First-principles data

- amorphous InGaZnO₄ cooled from the melt at 3 K/ps, O atom (bonded to 1 In and 2 Ga at 1.85 to 2.10 Å), no defects, quench #2: r2SCAN (remark: such values missed their lab check; a learned potential made the glass) ¹⁷O quadrupole coupling C_Q (eQV_zz/h) 6.06 MHz, quadrupolar asymmetry 0.05
- the reaction RhH(CO)4(g) → Rh(s) + 4 CO(g) + 1/2 H2(g): ωB97M-V with measured sublimation enthalpies (remark: this method missed its lab check) reaction enthalpy at 298 K 0.61 eV
- gas-phase reaction Al(dmap)(CH3)2 → Al(CH3N(CH2)CH2CH(CH3)O)(CH3) + CH4, dmap: 1-dimethylamino-2-propoxide: transition-state theory on PBE0-D3(BJ) with Lindemann falloff (remark: the same calculation in ωB97M-V missed its lab check on main-group rates) log10 of the pressure-dependent rate constant in s⁻¹ at 300 °C and 100 Pa of N₂ -8.0
- β-trisilicon tetranitride, P dopant on a Si site, charge 0, spin 1/2, about C1 symmetry, nucleus: N with 1 P at 1.69 Å and 2 Si at 1.74 to 1.75 Å, 1.69 Å from the atom with the most spin: HSE06 (remark: this charge is never the stable one) smallest-magnitude principal value of the ¹⁴N hyperfine tensor 20.6 MHz, ¹⁴N A-tensor eigenvalue of intermediate magnitude 20.7 MHz, ¹⁴N HFC tensor principal value of greatest magnitude 28.9 MHz, core spin-polarisation contribution to the ¹⁴N Fermi contact term -1.96 MHz